Calculated properties

PdPt5Zn2 (Pbam)
functional: DFT-r2SCAN
mean ε2 over 800–2500 nm (interband only, no Drude term): 39

yttrium nickelate (P63cm)
functional: r2SCAN+U
V/N: 12.2 Å³ per atom